Simulation summary

RPBE at r2SCAN's lattice predicts that C on Si's site next to N on O's site in alpha-quartz SiO2 (P3221) (charge -1, C1 symmetry) (remark: the structure may be metastable in r2SCAN) has a bond length C-N (at the defect) of 1.326 Å. r2SCAN+rVV10 predicts that a C atom (bonded to N and 3 C) of intact adsorbed tBuNH2 on Ru(0001) (clean surface) (coverage 0.99 per nm²) has a bond length C-N of 1.50 Å, a shortest bond length C-C of 1.52 Å, a longest bond length C-C of 1.53 Å and a height above the adsorbate-free surface's top heavy atom of 3.3 Å. RPBE at r2SCAN's lattice predicts that the N–C complex (NO–CO) in beta-gallium sesquioxide (C2/m, No. 12) (charge +3, at a 3-fold site of O, C1 symmetry) (remark: the structure may be metastable in r2SCAN) has a bond length C-N (at the defect) of 1.300 Å. HSE06 at r2SCAN's lattice predicts that the N–C complex (NO–CO) in monoclinic hafnium(IV) oxide (P2₁/c, No. 14) (charge +3, at a 3-fold site of O, C1 symmetry) has a bond length C-N (at the defect) of 1.172 Å. RPBE at r2SCAN's lattice predicts that the Hf–C complex (HfSi–CSi) in beta-trisilicon tetranitride (charge -2, C1 symmetry) has a bond length C-N (the shortest at the defect) of 1.314 Å. r2SCAN+rVV10 predicts that a C atom (in C12H31N4W; bonded to N and 3 C; one of 2 alike) of reacted W(NtBu)2(NMe2)2 (turned into C12H31N4W (with H from the slab, on O)) on non-crystalline Al₂O₃ carrying 7.2 OH per nm² of surface (coverage 0.45 per nm²) (remark: one small patch, and a learned potential made the glass; the surface is metastable, as it has a lower form; other products may be lower) has a bond length C-N of 1.44 Å, a bond length C-C of 1.53 Å and a height above the adsorbate-free surface's top heavy atom of 3.5 Å. r2SCAN+rVV10 predicts that a C atom (in C6H6N; bonded to N and 2 C, and to Co of the surface) of the adsorbed product of the step aniline → NHPh* + H* (aniline dissociates at a bond to H) on Co(0001) (clean surface) (coverage 1.19 per nm²) (remark: the product may have lower forms) has a bond length C-N of 1.39 Å, a bond length C-C of 1.44 Å, a bond length C-Co (to the surface) of 1.98 Å and a height above the adsorbate-free surface's top heavy atom of 2.0 Å. HSE06 at r2SCAN's lattice predicts that C at an interstitial site (Cᵢ) in wurtzite aluminium nitride (P6₃mc, No. 186) (charge -2, Cs symmetry) has a bond length C-N (at the defect) of 1.523 Å. r2SCAN+rVV10 gives a C atom (bonded to 2 N, and to Cu of the surface) of intact adsorbed 1,3-dimethylimidazol-2-ylidene on Cu(111) (clean surface) (coverage 1.14 per nm²) a bond length C-N of 1.37 Å, a bond length C-Cu (to the surface) of 1.98 Å and a height above the adsorbate-free surface's top heavy atom of 2.3 Å.